Simulation summary

AlCuTe₂ (P3m1), under biaxial strain of +1% in the (0001) plane, other dimensions fixed by PET-MAD-S 1.6+D3(BJ) (machine-learned potential) => strain energy per atom 2.203 meV/atom, average of the two in-plane principal stresses (tension taken as positive) 1.257 GPa
AsGa₅P₄ (R3m) by PBEsol => direction-averaged hole mass m_h (harmonic mean) 0.194 m0
HfO₆Sr₂Zr (P4/mcc) by PBEsol => m_e* 0.68 m0
CIn₂S (P3m1), ε_biax = +2% in the (0001) plane by PBEsol (remark: without LO-TO splitting) => highest phonon wavenumber at q = 0 (without LO–TO splitting) 525 cm-1